Formula; Space group; Functional; Incompressibility [GPa]; observed
B6 Be1 C1; C2/m, no. 12; r²SCAN; 238; -
Hf2 N3 Sc1; Immm, no. 71; PBEsol; 262; -
La1 Li1 Mg2; Fm-3m, no. 225; r²SCAN; 29; -
Al2 Si4 Y3 Zn2; P6_3/mmc, no. 194; r²SCAN; 89; -
AlB2; P6/mmm; PBEsol; 191; bulk modulus 170 GPa
Au1 Ga2 Li1 Te4; I-4, no. 82; r2SCAN+rVV10; 43; -
Ge3 Si4 Sr1; R-3m, no. 166; PBEsol; 71; -
arsenic(III) selenide; R-3m, no. 166; r2SCAN+D4; 38; As2Se3 (amorphous): bulk modulus 14.37 GPa (298 K, adiabatic)
C1 Mo2 N3 Ti2; P6_3/mmc, no. 194; r²SCAN; 329; -
Cd2 Cs1 Mg1 Rb1 Te4; Pbam, no. 55; r2SCAN+rVV10; 20; -
Be1 Mg1 Si1; F-43m, no. 216; r²SCAN; 81; -
Al1 Sc1 Si1; Cmcm, no. 63; PBEsol; 93; -
Lu1 N2 Ti1; P4/nmm, no. 129; r2SCAN+rVV10; 223; -
CuSbTe2; P3m1; r²SCAN; 54; -
B6 Mo1 Nb2; R-3m, no. 166; r²SCAN; 298; -
antiperovskite Y3AlC; -; r²SCAN; 84; -
TeI2; Pnnm; r²SCAN; 9; -
calcium monoaluminate; P6_3mc, no. 186; r²SCAN; 48; -
Re6IrPt; P-6m2; r²SCAN; 368; -
Ba2 Pt1 Te1; Fm-3m, no. 225; r2SCAN+rVV10; 43; -
Dy1 Ni1 Sn4; Cmmm, no. 65; r²SCAN; 72; -
Ti3Ru3AsP2; P-6; r2SCAN+rVV10; 227; -
Sr2AlSn3; R3m; r²SCAN; 40; -
F1 Pb1 S1 Sb1 Se1; C2/m, no. 12; r2SCAN+rVV10; 30; -